r2SCAN ΔSCF gives F on O's site next to interstitial H in anatase TiO2 in I41/amd (charge +2, atom: Ti with 5 O at 1.87 to 1.94 Å and 1 F at 2.22 Å, 2.2 Å from the defect) (remark: such values missed their lab check, which had only other elements) a core-level Ti 2p binding-energy shift (relative to the perfect crystal) of 0.23 eV, an initial-state part of the Ti 2p shift (relative to the perfect crystal) of 0.19 eV and a final-state (screening) part of the Ti 2p shift (relative to the perfect crystal) of 0.04 eV.
LAK ΔSCF on r2SCAN geometries predicts that a Ti atom (bonded to 5 N at 1.93 to 2.12 Å; 2.4 Å from the defect's centre; 0.3 Å into the electrode from the electrode's outer plane) at an O vacancy (2.1 Å into the amorphous HfO2 from the electrode's outer plane) in a stack of metal-insulator-metal stack (amorphous HfO2, TiN(001) electrodes, O excess of 5.2 atoms/nm²) (remark: atoms' shifts narrowly missed their lab check; one small model of the interface; the stack has a lower, rebuilt form) has a core-level Ti 2p binding-energy shift (relative to the same atom without the defect) of -0.57 eV.
r2SCAN ΔSCF gives a vacancy of O in tetragonal SrTiO3 in I4/mcm (charge +2, on the O site with 2 Ti at 1.96 Å and 4 Sr at 2.76 Å, atom: Ti with 5 O at 1.78 to 1.94 Å, 2.1 Å from the defect) (remark: such values missed their lab check, which had only other elements) a core-level Ti 2p binding-energy shift (relative to the perfect crystal) of -0.24 eV, an initial-state part of the Ti 2p shift (relative to the perfect crystal) of -0.37 eV and a final-state (screening) part of the Ti 2p shift (relative to the perfect crystal) of 0.13 eV.
r2SCAN ΔSCF gives the Ti_Si–V_N pair in β-trisilicon tetranitride (charge -1, on the N site with 3 Si at 1.73 Å, atom: Ti with 3 N at 1.96 to 2.08 Å and 1 Si at 2.51 Å, part of the defect) (remark: such values missed their lab check, which had only other elements) a core-level Ti 2p binding-energy shift (relative to Ti on Si's site at charge 0) of -1.85 eV, an initial-state part of the Ti 2p shift (relative to Ti on Si's site at charge 0) of -1.38 eV and a final-state (screening) part of the Ti 2p shift (relative to Ti on Si's site at charge 0) of -0.47 eV.
PBEsol ΔSCF on r2SCAN geometries gives a Ti atom (bonded to 3 O at 1.91 to 2.05 Å and 3 N at 1.97 to 2.21 Å; bonded to the added N; 0.9 Å outside the electrode's outer plane) at interstitial N (0.7 Å outside the electrode's outer plane) in a stack of m-phase ZrO2(010) film between TiN(001) contacts with 5.5 added oxygen atoms per square nanometer (remark: atoms' shifts narrowly missed their lab check; one small model of the interface; includes a wider rearrangement of the stack) a core-level Ti 2p binding-energy shift (relative to the same atom without the defect) of -0.23 eV, an initial-state part of the Ti 2p shift (relative to the same atom without the defect) of -0.58 eV and a final-state (screening) part of the Ti 2p shift (relative to the same atom without the defect) of 0.35 eV.